compound & symmetry & system & theory & remark & result \\
\hline
CaNiO$_{2}$ & P4/mmm & at 12 GPa & r²SCAN & - & magnetization M 0.05 μB per atom \\
LaBiCu$_{2}$O$_{4}$ & P-3m1 & on the lattice of LaYCu2O4 & GAM & - & C13 94.66 GPa; C33 213.9 GPa; C44 5.62 GPa; Voigt-Reuss-Hill Poisson ratio ν$_{VRH}$ 0.421 \\
CTAS (Ca$_{3}$Al$_{3}$Si$_{2}$TaO$_{14}$) & - & - & r²SCAN & - & average volume per atom 11.9 Å³ per atom \\
Ba2SnTe3 & C2/c & - & B1WC & - & calculated direct band gap 2.549 eV \\
NbVRu$_{3}$Si$_{2}$ & R3m & - & r²SCAN & - & unit-cell parameter a 4.158 Å; lattice parameter c 20.43 Å; calculated density 8.193 g cm⁻³; mean nearest-neighbour distance 2.519 Å; shortest center-to-vertex distance in the V coordination polyhedron 2.491 Å; distance from vanadium to the furthest atom in its first coordination sphere 3.068 Å \\
MoRuCo & P2$_{1}$/m & - & HSEsol & - & calculated bandgap 0.00 eV \\
Pd$_{2}$GeSi & Pmc2$_{1}$ & - & MACE-MPA-0 (machine-learned potential) & - & average volume per atom 15.5 Å³ per atom \\
CoAu$_{2}$CuIn$_{2}$ & P3m1 & - & OFR2 & - & density of states within about 0.2 eV of the Fermi energy 0.641 states/eV per atom; spin polarization ratio near the Fermi energy -45.01 %; highest spin moment of any atom 0.795 μ_B \\
Mn2Fe3Ge & P63/mmc & - & r²SCAN & - & formation energy per atom -0.03 eV atom⁻¹ \\
HgCd$_{3}$Zn$_{4}$Te$_{8}$ & R3m & - & HSE06 & - & average volume per atom 32.1 Å³ per atom \\
TaW$_{4}$MoN$_{6}$ & P-6m2 & - & HSE06 & doubtful: it includes the strain energy of another functional's geometry & formation energy per atom -0.29 eV atom⁻¹ \\
Al$_{7}$PAs$_{2}$Sb$_{4}$ & R3m & - & r²SCAN & - & average volume per atom 26.2 Å³ per atom \\
CSi$_{5}$ & C222 & +4.5% biaxial strain in the (010) plane, other dimensions held & MS0 & - & energy difference ΔE with respect to the unstrained lattice 56.68 meV per atom; average in-plane stress (σ$_{xx}$ + σ$_{yy}$)/2 (tensile > 0) 11.29 GPa \\
Ca$_{5}$Bi$_{2}$O$_{2}$ & P4/mmm & - & HSE06 & - & calculated direct band gap 1.380 eV \\
Nb3TiC2Ge2 & P3m1 & - & PET-MAD-S 1.6 (machine-learned potential) & - & average volume per atom 14.0 Å³ per atom \\
omega-titanium & - & -0.5% uniaxial strain along [0001] & HSE12s & - & Fermi-surface average of v$_{F}$ 2.050 10⁵ m/s; energy difference ΔE with respect to the unstrained lattice 0.394 meV per atom; uniaxial stress (tension positive) -1.604 GPa \\